Relaxed structures from a DFT study of Ag at the coincidence interface of Mo(110) with O-terminated α-quartz SiO2(0001)

They can include metastable forms and reference structures, such as a clean host or a free molecule. Learned potentials proposed many of the starting structures, and made any amorphous part.

A periodic cell (AgMo101O72Si30), relaxed in r2SCAN with the first 35 atoms held:
204
Lattice="-5.4572 7.7176 0 -11.8239 -5.1451 0 0.0711 -0.8247 23.7967" pbc="T T T"
Mo -11.497 -1.322 0.016
Mo -6.066 6.372 0.036
Mo -10.755 -3.882 0.142
Mo -14.227 -1.244 0.085
Mo -3.311 -1.147 0.101
Mo -9.755 1.146 0.109
Mo -10.728 4.047 0.104
Mo -8.928 -1.288 0.152
Mo -15.163 1.236 0.177
Mo -4.249 1.394 0.173
Mo -5.194 3.97 0.153
Si -12.531 -2.792 21.05
Si -7.523 -2.19 21.165
Si -2.848 -1.933 21.163
Si -14.877 1.474 21.179
Si -10.098 1.715 21.177
Si -5.642 1.717 21.191
O -11.284 -2.181 21.86
O -13.486 1.748 22.001
O -7.02 1.66 22.048
O -8.462 -3.113 22.134
O -4.182 -2.129 22.053
O -1.855 1.932 22.136
O -6.837 -1.115 22.19
O -10.925 0.724 22.181
O -9.459 2.805 22.216
O -1.784 -1.354 22.317
O -4.506 1.902 22.337
O -16.039 1.476 22.351
Mo -13.236 3.101 23.634
Mo -7.103 0.399 23.694
Mo -1.542 0.508 23.728
Mo -12.432 0.595 23.664
Mo -7.851 2.904 23.659
Mo -5.852 -2.061 23.792
Mo -11.586 2.62 2.142
Mo -11.58 -5.105 2.208
Mo -9.723 -2.566 2.226
Mo -13.322 0.015 2.229
Mo -10.666 0.045 2.243
Mo -7.889 -0.005 2.248
Mo -5.203 0.038 2.208
Mo -14.248 2.587 2.199
Mo -8.794 2.592 2.157
Mo -6.119 2.617 2.204
Mo -3.339 2.594 2.225
Mo -9.714 5.158 2.215
Mo -7.017 5.182 2.209
Mo -12.468 -2.542 2.255
Mo -7.019 -2.511 2.25
Mo -2.426 0.029 2.281
Mo -4.252 5.175 2.264
Mo -6.081 -1.272 4.45
Mo -9.741 1.322 4.436
Mo -7.005 1.312 4.45
Mo -10.623 3.879 4.434
Mo -7.913 3.881 4.446
Mo -10.628 -3.838 4.472
Mo -14.269 -1.252 4.48
Mo -11.542 -1.276 4.478
Mo -3.367 -1.256 4.46
Mo -8.833 -1.245 4.462
Mo -15.181 1.318 4.458
Mo -12.448 1.32 4.46
Mo -4.272 1.313 4.469
Mo -1.542 1.314 4.463
Mo -13.352 3.883 4.453
Mo -5.184 3.875 4.465
Mo -6.083 6.443 4.475
Mo -11.539 -5.103 6.682
Mo -9.723 -2.55 6.692
Mo -12.45 -2.542 6.685
Mo -7.002 -2.548 6.671
Mo -13.366 0.015 6.681
Mo -10.636 0.036 6.685
Mo -7.909 0.023 6.668
Mo -5.178 0.03 6.677
Mo -2.442 0.019 6.682
Mo -14.279 2.601 6.692
Mo -11.55 2.6 6.688
Mo -8.818 2.608 6.679
Mo -6.09 2.604 6.68
Mo -3.356 2.598 6.691
Mo -9.727 5.162 6.683
Mo -6.996 5.174 6.684
Mo -4.258 5.166 6.7
Mo -10.617 -3.813 8.941
Mo -6.073 -1.279 8.899
Mo -3.369 -1.268 8.919
Mo -11.541 -1.217 8.945
Mo -8.857 -1.239 8.915
Mo -15.178 1.312 8.903
Mo -12.458 1.317 8.887
Mo -9.716 1.32 8.927
Mo -7.019 1.329 8.891
Mo -4.225 1.286 8.901
Mo -1.543 1.28 8.934
Mo -10.624 3.875 8.939
Mo -7.926 3.897 8.943
Mo -5.171 3.894 8.936
Mo -6.081 6.454 8.88
Mo -14.286 -1.275 8.956
Mo -13.371 3.882 8.95
Mo -5.199 0.038 10.947
Mo -7.008 5.312 10.945
Mo -11.454 -5.182 11.05
Mo -7.889 0.001 10.963
Mo -11.535 2.477 10.951
Mo -7.1 -2.387 11.111
Mo -13.444 0.133 11.087
Mo -5.991 2.435 11.054
Ag -12.462 -2.537 11.153
Mo -10.808 -0.021 11.234
Mo -2.273 0.08 11.187
Mo -14.23 2.614 11.161
Mo -4.303 5.173 11.152
Mo -9.533 -2.488 11.265
Mo -3.573 2.552 11.25
Mo -8.809 2.764 11.257
Mo -9.766 4.983 11.265
O -4.088 -0.834 12.495
O -10.164 -4.136 12.562
O -14.736 -0.922 12.559
O -8.962 0.822 12.563
O -12.704 2.757 12.701
O -7.211 2.853 12.719
O -5.827 5.071 12.695
O -5.866 -2.779 12.807
O -10.168 -1.361 12.907
O -12.474 0.093 12.931
O -0.613 0.07 12.876
O -2.971 1.375 12.862
Si -3.684 0.189 13.714
Si -11.923 3.734 13.735
Si -6.477 3.959 13.67
Si -11.147 -4.737 13.789
Si -13.592 -0.728 13.764
Si -9.303 -0.261 13.752
O -12.992 -2.129 14.26
O -15.727 1.749 14.336
O -7.997 -0.889 14.474
O -10.737 2.965 14.534
O -5.301 3.225 14.496
O -4.935 0.651 14.619
O -2.64 -0.545 14.69
O -7.517 4.599 14.714
O -7.531 -3.439 14.825
O -10.19 0.42 14.905
O -11.5 -3.933 15.145
O -14.21 -0.111 15.116
Si -5.404 1.942 15.468
Si -7.798 -2.047 15.596
Si -10.529 1.808 15.648
Si -8.074 5.831 15.579
Si -12.503 -2.769 15.657
Si -15.228 1.008 15.673
O -4.099 -2.297 16.039
O -6.909 1.713 15.977
O -4.686 5.517 16.419
O -9.127 -2.182 16.475
O -11.874 1.588 16.483
O -1.928 1.854 16.539
O -11.689 -1.755 16.616
O -6.573 -1.722 16.578
O -14.437 1.94 16.733
O -9.348 2.192 16.677
O -4.499 2.248 16.75
O -7.18 6.155 16.875
Si -5.13 -1.971 17.229
Si -7.873 1.907 17.255
Si -10.339 -1.908 17.493
Si -3.11 2.339 17.539
Si -5.717 6.067 17.537
Si -13.044 1.824 17.553
O -11.582 -5.366 18.048
O -4.697 -0.606 17.962
O -14.737 -1.3 18.08
O -7.79 0.563 18.155
O -7.441 3.167 18.168
O -10.555 4.518 18.279
O -10.106 -0.559 18.355
O -12.79 3.2 18.367
O -10.419 -3.126 18.53
O -13.067 0.603 18.606
O -3.221 1.379 18.827
O -5.794 5.103 18.816
Si -10.956 -4.462 19.221
Si -8.781 -0.169 19.207
Si -13.911 -0.592 19.278
Si -4.071 0.085 19.268
Si -11.525 3.674 19.261
Si -6.689 3.902 19.391
O -12.974 -1.701 19.948
O -8.195 -1.516 19.863
O -10.849 2.367 19.908
O -3 -0.87 19.982
O -15.194 2.564 20.03
O -5.657 2.944 20.155
O -12.135 -4.151 20.272
O -5.278 0.418 20.296
O -14.857 0.03 20.437
O -8.989 0.817 20.445
O -6.402 -3.135 20.528
O -7.763 4.428 20.479

A periodic cell (AgMo100O72Si30), relaxed in r2SCAN with the first 35 atoms held:
203
Lattice="-5.4572 7.7176 0 -11.8239 -5.1451 0 0.0711 -0.8247 23.7967" pbc="T T T"
Mo -11.497 -1.322 0.016
Mo -6.066 6.372 0.036
Mo -10.755 -3.882 0.142
Mo -14.227 -1.244 0.085
Mo -3.311 -1.147 0.101
Mo -9.755 1.146 0.109
Mo -10.728 4.047 0.104
Mo -8.928 -1.288 0.152
Mo -15.163 1.236 0.177
Mo -4.249 1.394 0.173
Mo -5.194 3.97 0.153
Si -12.531 -2.792 21.05
Si -7.523 -2.19 21.165
Si -2.848 -1.933 21.163
Si -14.877 1.474 21.179
Si -10.098 1.715 21.177
Si -5.642 1.717 21.191
O -11.284 -2.181 21.86
O -13.486 1.748 22.001
O -7.02 1.66 22.048
O -8.462 -3.113 22.134
O -4.182 -2.129 22.053
O -1.855 1.932 22.136
O -6.837 -1.115 22.19
O -10.925 0.724 22.181
O -9.459 2.805 22.216
O -1.784 -1.354 22.317
O -4.506 1.902 22.337
O -16.039 1.476 22.351
Mo -13.236 3.101 23.634
Mo -7.103 0.399 23.694
Mo -1.542 0.508 23.728
Mo -12.432 0.595 23.664
Mo -7.851 2.904 23.659
Mo -5.852 -2.061 23.792
Mo -11.584 2.619 2.139
Mo -11.58 -5.104 2.21
Mo -9.722 -2.564 2.225
Mo -13.321 0.015 2.231
Mo -10.662 0.045 2.243
Mo -7.886 -0.003 2.249
Mo -5.2 0.037 2.208
Mo -14.248 2.587 2.197
Mo -8.794 2.594 2.155
Mo -6.117 2.618 2.205
Mo -3.337 2.595 2.226
Mo -9.713 5.158 2.213
Mo -7.017 5.184 2.21
Mo -12.466 -2.543 2.253
Mo -7.017 -2.511 2.25
Mo -2.426 0.03 2.28
Mo -4.253 5.176 2.264
Mo -9.74 1.325 4.438
Mo -7.003 1.317 4.448
Mo -13.348 3.883 4.446
Mo -10.619 3.882 4.437
Mo -7.912 3.886 4.444
Mo -10.625 -3.836 4.471
Mo -14.266 -1.251 4.477
Mo -11.538 -1.273 4.482
Mo -6.076 -1.269 4.451
Mo -3.362 -1.253 4.464
Mo -8.83 -1.242 4.46
Mo -15.183 1.319 4.458
Mo -12.449 1.317 4.453
Mo -4.266 1.315 4.473
Mo -1.537 1.321 4.463
Mo -5.182 3.879 4.462
Mo -6.085 6.45 4.478
Mo -11.542 -5.099 6.68
Mo -12.455 -2.542 6.696
Mo -9.717 -2.548 6.686
Mo -6.996 -2.54 6.656
Mo -13.36 0.023 6.676
Mo -10.64 0.029 6.692
Mo -7.907 0.023 6.665
Mo -5.176 0.039 6.676
Mo -2.435 0.028 6.704
Mo -14.268 2.606 6.684
Mo -11.541 2.6 6.681
Mo -8.817 2.601 6.675
Mo -6.095 2.613 6.677
Mo -3.352 2.604 6.694
Mo -9.718 5.17 6.68
Mo -6.991 5.171 6.684
Mo -4.255 5.176 6.686
Mo -10.61 -3.797 8.925
Mo -14.281 -1.26 8.944
Mo -6.065 -1.282 8.883
Mo -8.836 -1.233 8.886
Mo -3.325 -1.234 8.901
Mo -15.185 1.331 8.883
Mo -12.446 1.321 8.892
Mo -9.722 1.307 8.928
Mo -7.001 1.342 8.872
Mo -4.22 1.289 8.888
Mo -13.361 3.877 8.93
Mo -10.652 3.859 8.886
Mo -5.171 3.908 8.921
Mo -6.074 6.473 8.876
Mo -11.538 -1.251 8.993
Mo -1.506 1.339 9.005
Mo -7.953 3.908 8.954
Mo -11.477 -5.099 11.028
Mo -7.794 0.009 10.97
Mo -5.201 0.049 10.971
Mo -13.435 0.104 11.022
Mo -11.515 2.464 11.044
Mo -5.98 2.507 10.98
Mo -6.857 5.333 11.031
Mo -7.111 -2.44 11.098
Mo -4.324 5.21 11.142
Mo -9.529 -2.469 11.197
Mo -10.848 -0.03 11.244
Mo -2.261 0.081 11.175
Mo -8.944 2.289 11.249
Mo -3.549 2.547 11.198
Mo -14.233 2.584 11.15
Ag -9.676 4.977 11.197
O -7.299 3.393 12.379
O -10.196 -4.051 12.508
O -14.715 -0.954 12.481
O -4.208 -0.774 12.547
O -6.164 -2.923 12.806
O -9.98 -1.208 12.823
O -12.388 -0.165 12.784
O -0.627 0.206 12.828
O -8.415 0.903 12.812
O -2.988 1.394 12.837
O -12.807 2.52 12.79
O -5.685 5.258 12.837
Si -6.465 4.087 13.626
Si -13.582 -0.79 13.691
Si -3.678 0.211 13.722
Si -11.16 -4.647 13.762
Si -9.1 -0.212 13.781
Si -12.104 3.599 13.784
O -13.086 -2.166 14.317
O -15.702 1.863 14.294
O -5.415 3.086 14.307
O -7.934 -1.002 14.562
O -2.591 -0.552 14.638
O -10.831 2.955 14.571
O -4.871 0.624 14.724
O -7.485 4.601 14.747
O -7.698 -3.592 14.904
O -10.094 0.445 14.866
O -14.171 -0.01 14.966
O -11.512 -3.897 15.152
Si -5.431 1.941 15.446
Si -15.196 1.067 15.593
Si -10.522 1.786 15.647
Si -8.052 5.859 15.576
Si -12.544 -2.776 15.699
Si -7.836 -2.173 15.669
O -4.07 -2.272 16.045
O -6.917 1.692 15.988
O -4.659 5.553 16.327
O -9.168 -2.184 16.545
O -11.843 1.469 16.495
O -6.579 -1.914 16.627
O -1.955 1.821 16.584
O -11.736 -1.747 16.65
O -14.399 1.928 16.705
O -9.353 2.215 16.674
O -4.517 2.405 16.676
O -7.148 6.191 16.861
Si -5.109 -2.024 17.244
Si -7.889 1.892 17.259
Si -10.39 -1.897 17.537
Si -13.016 1.798 17.538
Si -3.158 2.366 17.529
Si -5.673 6.06 17.49
O -4.752 -0.631 17.97
O -11.538 -5.393 18.054
O -14.734 -1.285 18.078
O -7.823 0.53 18.132
O -7.445 3.134 18.184
O -12.737 3.196 18.309
O -10.467 4.482 18.313
O -10.154 -0.547 18.398
O -10.467 -3.113 18.572
O -13.078 0.618 18.634
O -5.753 5.052 18.737
O -3.33 1.394 18.798
Si -10.966 -4.472 19.238
Si -8.803 -0.172 19.215
Si -13.917 -0.589 19.286
Si -4.117 0.072 19.267
Si -11.503 3.665 19.251
Si -6.669 3.897 19.372
O -12.983 -1.706 19.949
O -8.224 -1.515 19.878
O -10.876 2.351 19.923
O -3.024 -0.855 19.989
O -15.188 2.575 20.042
O -5.645 2.948 20.16
O -12.154 -4.168 20.281
O -5.315 0.407 20.303
O -14.869 0.027 20.444
O -8.977 0.838 20.439
O -6.411 -3.125 20.497
O -7.731 4.455 20.456

A periodic cell (AgMo100O72Si30), relaxed in r2SCAN with the first 35 atoms held:
203
Lattice="-5.4572 7.7176 0 -11.8239 -5.1451 0 0.0711 -0.8247 23.7967" pbc="T T T"
Mo -11.497 -1.322 0.016
Mo -6.066 6.372 0.036
Mo -10.755 -3.882 0.142
Mo -14.227 -1.244 0.085
Mo -3.311 -1.147 0.101
Mo -9.755 1.146 0.109
Mo -10.728 4.047 0.104
Mo -8.928 -1.288 0.152
Mo -15.163 1.236 0.177
Mo -4.249 1.394 0.173
Mo -5.194 3.97 0.153
Si -12.531 -2.792 21.05
Si -7.523 -2.19 21.165
Si -2.848 -1.933 21.163
Si -14.877 1.474 21.179
Si -10.098 1.715 21.177
Si -5.642 1.717 21.191
O -11.284 -2.181 21.86
O -13.486 1.748 22.001
O -7.02 1.66 22.048
O -8.462 -3.113 22.134
O -4.182 -2.129 22.053
O -1.855 1.932 22.136
O -6.837 -1.115 22.19
O -10.925 0.724 22.181
O -9.459 2.805 22.216
O -1.784 -1.354 22.317
O -4.506 1.902 22.337
O -16.039 1.476 22.351
Mo -13.236 3.101 23.634
Mo -7.103 0.399 23.694
Mo -1.542 0.508 23.728
Mo -12.432 0.595 23.664
Mo -7.851 2.904 23.659
Mo -5.852 -2.061 23.792
Mo -11.585 2.626 2.143
Mo -11.582 -5.102 2.209
Mo -9.724 -2.564 2.228
Mo -13.32 0.017 2.23
Mo -10.662 0.049 2.247
Mo -7.887 -0.003 2.248
Mo -5.2 0.04 2.212
Mo -14.245 2.589 2.197
Mo -8.792 2.594 2.156
Mo -6.118 2.62 2.208
Mo -3.338 2.595 2.228
Mo -9.711 5.159 2.216
Mo -7.017 5.186 2.213
Mo -12.469 -2.538 2.252
Mo -7.016 -2.508 2.255
Mo -2.426 0.031 2.284
Mo -4.252 5.179 2.264
Mo -6.077 -1.267 4.45
Mo -9.742 1.324 4.436
Mo -10.614 3.883 4.442
Mo -10.625 -3.827 4.46
Mo -11.542 -1.275 4.479
Mo -3.362 -1.252 4.468
Mo -14.266 -1.246 4.479
Mo -8.83 -1.237 4.466
Mo -15.185 1.328 4.458
Mo -12.445 1.325 4.461
Mo -7.006 1.319 4.457
Mo -4.269 1.315 4.474
Mo -1.54 1.317 4.472
Mo -13.351 3.89 4.453
Mo -7.91 3.887 4.457
Mo -5.179 3.879 4.463
Mo -6.083 6.449 4.482
Mo -11.548 -5.096 6.686
Mo -12.45 -2.534 6.695
Mo -9.727 -2.543 6.695
Mo -6.992 -2.541 6.671
Mo -13.358 0.022 6.674
Mo -10.637 0.042 6.7
Mo -7.906 0.029 6.67
Mo -5.163 0.031 6.694
Mo -2.44 0.03 6.699
Mo -14.278 2.608 6.679
Mo -11.547 2.61 6.689
Mo -8.82 2.614 6.685
Mo -6.078 2.606 6.674
Mo -3.357 2.609 6.701
Mo -9.719 5.179 6.693
Mo -6.985 5.178 6.693
Mo -4.26 5.17 6.692
Mo -10.622 -3.802 8.919
Mo -6.071 -1.262 8.906
Mo -14.28 -1.249 8.928
Mo -8.849 -1.228 8.909
Mo -15.171 1.326 8.867
Mo -12.46 1.331 8.873
Mo -9.722 1.314 8.933
Mo -7.004 1.338 8.893
Mo -4.222 1.286 8.881
Mo -13.38 3.893 8.939
Mo -7.928 3.857 8.902
Mo -6.07 6.493 8.866
Mo -3.304 -1.267 8.982
Mo -11.572 -1.244 9.028
Mo -1.536 1.35 9.02
Mo -10.626 3.902 8.96
Mo -5.166 3.912 8.961
Mo -11.554 2.498 10.946
Mo -11.469 -5.132 10.975
Mo -7.879 -0.002 10.967
Mo -13.435 0.114 11.05
Mo -5.206 0.068 10.968
Mo -5.967 2.426 11.031
Mo -7.125 -2.393 11.088
Mo -14.258 2.615 11.138
Ag -7.17 5.281 11.073
Mo -4.265 5.266 11.127
Mo -9.616 -2.461 11.225
Mo -10.784 0.001 11.201
Mo -2.346 0.272 11.178
Mo -3.431 2.557 11.196
Mo -8.861 2.745 11.21
Mo -9.919 4.958 11.316
O -10.224 -4.074 12.526
O -14.665 -0.961 12.484
O -4.104 -0.825 12.508
O -8.883 0.836 12.593
O -7.168 2.971 12.637
O -12.748 2.771 12.681
O -5.559 5.08 12.742
O -12.431 0.058 12.849
O -0.661 0.095 12.767
O -5.934 -2.751 12.858
O -10.173 -1.334 12.871
O -3.021 1.421 12.911
Si -6.372 4.015 13.627
Si -11.212 -4.712 13.729
Si -13.552 -0.731 13.714
Si -9.293 -0.261 13.74
Si -3.71 0.197 13.731
Si -11.979 3.726 13.746
O -12.978 -2.108 14.269
O -15.75 1.8 14.274
O -8.012 -0.92 14.474
O -10.788 2.954 14.532
O -5.296 3.178 14.491
O -7.441 4.67 14.642
O -2.639 -0.512 14.694
O -4.968 0.612 14.652
O -7.595 -3.475 14.841
O -10.196 0.415 14.885
O -14.2 -0.045 15.015
O -11.585 -3.972 15.117
Si -5.437 1.919 15.477
Si -7.807 -2.066 15.604
Si -15.228 1.052 15.599
Si -10.55 1.793 15.639
Si -8.038 5.846 15.553
Si -12.534 -2.778 15.658
O -4.049 -2.322 16.031
O -6.95 1.71 15.967
O -4.664 5.536 16.366
O -9.115 -2.162 16.515
O -6.54 -1.761 16.536
O -11.886 1.545 16.478
O -1.977 1.87 16.525
O -11.694 -1.792 16.623
O -14.436 1.963 16.68
O -9.377 2.19 16.671
O -4.552 2.233 16.775
O -7.152 6.165 16.855
Si -5.102 -2 17.206
Si -7.904 1.895 17.252
Si -10.35 -1.915 17.51
Si -13.063 1.82 17.53
Si -3.15 2.336 17.541
Si -5.689 6.055 17.507
O -4.697 -0.635 17.958
O -11.562 -5.389 18.056
O -14.77 -1.309 18.089
O -7.821 0.537 18.133
O -7.469 3.141 18.181
O -12.791 3.192 18.346
O -10.546 4.491 18.26
O -10.143 -0.564 18.38
O -10.419 -3.136 18.54
O -13.112 0.604 18.588
O -3.234 1.367 18.823
O -5.777 5.061 18.763
Si -10.957 -4.471 19.227
Si -8.802 -0.174 19.208
Si -11.529 3.666 19.247
Si -13.932 -0.599 19.277
Si -4.083 0.073 19.263
Si -6.688 3.892 19.376
O -12.983 -1.701 19.948
O -8.218 -1.515 19.875
O -10.868 2.363 19.918
O -3.006 -0.869 19.986
O -15.189 2.567 20.037
O -5.657 2.942 20.154
O -12.138 -4.154 20.272
O -5.289 0.416 20.291
O -14.867 0.027 20.445
O -8.986 0.831 20.436
O -6.406 -3.124 20.502
O -7.747 4.439 20.47

A periodic cell (AgMo100O72Si30), relaxed in r2SCAN with the first 35 atoms held:
203
Lattice="-5.4572 7.7176 0 -11.8239 -5.1451 0 0.0711 -0.8247 23.7967" pbc="T T T"
Mo -11.497 -1.322 0.016
Mo -6.066 6.372 0.036
Mo -10.755 -3.882 0.142
Mo -14.227 -1.244 0.085
Mo -3.311 -1.147 0.101
Mo -9.755 1.146 0.109
Mo -10.728 4.047 0.104
Mo -8.928 -1.288 0.152
Mo -15.163 1.236 0.177
Mo -4.249 1.394 0.173
Mo -5.194 3.97 0.153
Si -12.531 -2.792 21.05
Si -7.523 -2.19 21.165
Si -2.848 -1.933 21.163
Si -14.877 1.474 21.179
Si -10.098 1.715 21.177
Si -5.642 1.717 21.191
O -11.284 -2.181 21.86
O -13.486 1.748 22.001
O -7.02 1.66 22.048
O -8.462 -3.113 22.134
O -4.182 -2.129 22.053
O -1.855 1.932 22.136
O -6.837 -1.115 22.19
O -10.925 0.724 22.181
O -9.459 2.805 22.216
O -1.784 -1.354 22.317
O -4.506 1.902 22.337
O -16.039 1.476 22.351
Mo -13.236 3.101 23.634
Mo -7.103 0.399 23.694
Mo -1.542 0.508 23.728
Mo -12.432 0.595 23.664
Mo -7.851 2.904 23.659
Mo -5.852 -2.061 23.792
Mo -11.588 2.617 2.143
Mo -11.584 -5.107 2.21
Mo -9.726 -2.57 2.227
Mo -13.324 0.011 2.23
Mo -10.667 0.042 2.243
Mo -7.893 -0.009 2.249
Mo -5.206 0.033 2.209
Mo -14.247 2.584 2.2
Mo -8.796 2.59 2.156
Mo -6.122 2.615 2.204
Mo -3.341 2.591 2.225
Mo -9.716 5.155 2.215
Mo -7.02 5.18 2.206
Mo -12.471 -2.545 2.252
Mo -7.023 -2.514 2.253
Mo -2.43 0.026 2.281
Mo -4.253 5.173 2.26
Mo -6.086 -1.279 4.449
Mo -9.748 1.314 4.442
Mo -10.627 3.872 4.436
Mo -7.921 3.875 4.45
Mo -10.632 -3.841 4.466
Mo -14.274 -1.259 4.478
Mo -11.549 -1.288 4.477
Mo -8.84 -1.25 4.467
Mo -3.368 -1.263 4.461
Mo -15.185 1.314 4.46
Mo -12.45 1.309 4.463
Mo -7.01 1.306 4.452
Mo -4.276 1.305 4.468
Mo -1.548 1.306 4.47
Mo -13.357 3.877 4.453
Mo -5.191 3.872 4.457
Mo -6.085 6.442 4.468
Mo -11.553 -5.12 6.681
Mo -12.453 -2.551 6.696
Mo -9.732 -2.562 6.699
Mo -6.998 -2.564 6.673
Mo -13.369 0.003 6.678
Mo -10.653 0.021 6.703
Mo -7.915 0.008 6.667
Mo -5.181 0.02 6.683
Mo -2.444 0.016 6.693
Mo -14.287 2.587 6.679
Mo -11.558 2.594 6.69
Mo -8.836 2.592 6.678
Mo -6.095 2.587 6.662
Mo -3.368 2.588 6.687
Mo -9.738 5.159 6.683
Mo -7.009 5.162 6.68
Mo -4.272 5.154 6.687
Mo -10.629 -3.832 8.93
Mo -14.298 -1.294 8.936
Mo -6.093 -1.298 8.885
Mo -3.356 -1.269 8.945
Mo -8.863 -1.244 8.897
Mo -15.186 1.296 8.881
Mo -12.468 1.297 8.883
Mo -9.761 1.264 8.905
Mo -7.027 1.329 8.881
Mo -4.244 1.264 8.885
Mo -13.377 3.864 8.934
Mo -7.904 3.907 8.877
Mo -5.186 3.898 8.916
Mo -6.098 6.448 8.882
Mo -11.583 -1.284 9.017
Mo -1.554 1.305 8.991
Mo -10.6 3.859 8.966
Mo -11.499 -5.167 10.999
Mo -7.127 -2.466 11.028
Mo -13.438 0.045 11.035
Mo -7.869 -0.013 11.006
Mo -5.306 0.024 10.979
Mo -11.706 2.435 11.037
Mo -5.982 2.511 11.004
Mo -4.309 5.201 11.132
Mo -7.029 5.257 11.086
Mo -9.57 -2.509 11.212
Mo -10.828 -0.059 11.222
Mo -2.237 0.07 11.206
Mo -3.576 2.522 11.187
Mo -14.229 2.57 11.156
Ag -8.948 2.706 11.174
Mo -9.622 5.424 11.229
O -10.201 -4.116 12.492
O -14.722 -0.988 12.482
O -7.091 3.244 12.546
O -11.319 4.414 12.486
O -8.795 0.727 12.659
O -4.632 -0.916 12.77
O -12.419 -0.131 12.825
O -0.669 0.244 12.785
O -3.131 1.224 12.787
O -5.67 5.29 12.809
O -10.133 -1.417 12.882
O -12.87 2.479 12.852
Si -11.192 -4.673 13.735
Si -13.603 -0.791 13.709
Si -3.829 0.108 13.746
Si -11.957 3.504 13.71
Si -6.326 4.107 13.695
Si -9.249 -0.362 13.769
O -13.14 -2.189 14.318
O -15.759 1.827 14.292
O -5.22 3.208 14.449
O -7.947 -0.996 14.493
O -10.721 2.799 14.482
O -2.663 -0.63 14.578
O -7.425 -3.495 14.812
O -4.88 0.667 14.82
O -7.382 4.596 14.803
O -10.153 0.285 14.94
O -14.2 -0.022 14.986
O -11.552 -3.929 15.122
Si -5.388 2.01 15.523
Si -7.751 -2.137 15.619
Si -15.22 1.064 15.6
Si -10.512 1.687 15.644
Si -8.038 5.835 15.582
Si -12.554 -2.793 15.687
O -6.912 1.8 15.975
O -4.052 -2.324 16.061
O -4.668 5.553 16.361
O -9.108 -2.292 16.458
O -11.871 1.498 16.465
O -11.684 -1.788 16.608
O -6.549 -1.796 16.621
O -1.954 1.825 16.603
O -14.41 1.952 16.687
O -9.364 2.138 16.68
O -4.537 2.373 16.826
O -7.153 6.259 16.856
Si -5.086 -1.991 17.25
Si -7.879 1.915 17.258
Si -10.316 -1.94 17.465
Si -13.029 1.819 17.526
Si -5.689 6.082 17.504
Si -3.127 2.367 17.585
O -4.678 -0.602 17.957
O -11.529 -5.377 18.055
O -14.702 -1.27 18.084
O -7.752 0.565 18.148
O -7.494 3.176 18.186
O -10.058 -0.569 18.288
O -12.738 3.213 18.3
O -10.49 4.518 18.321
O -10.414 -3.115 18.548
O -13.071 0.643 18.629
O -5.788 5.076 18.751
O -3.256 1.409 18.871
Si -10.942 -4.456 19.231
Si -8.764 -0.168 19.186
Si -13.894 -0.571 19.291
Si -4.079 0.088 19.28
Si -11.508 3.673 19.253
Si -6.687 3.902 19.377
O -8.198 -1.51 19.866
O -10.871 2.36 19.919
O -12.962 -1.685 19.959
O -3.002 -0.864 19.987
O -15.178 2.58 20.044
O -5.66 2.937 20.143
O -12.137 -4.149 20.265
O -5.293 0.407 20.304
O -14.863 0.031 20.441
O -9 0.824 20.416
O -6.414 -3.138 20.513
O -7.737 4.442 20.48
